Calculated properties

monoclinic TaNbC₂ (No. 12) was studied in DFT-r2SCAN, where its mean distance between the carbon site and the 4 closest atoms equals 2.153 Å.

monoclinic C₇Si₅ (No. 6) was studied in DFT-r2SCAN, where its mean distance between the carbon site and the 4 closest atoms equals 1.693 Å.

Within DFT-PBEsol, monoclinic carbon dioxide (CO₂) (No. 14) is found to have a mean distance between the carbon site and the 4 closest atoms of 1.394 Å.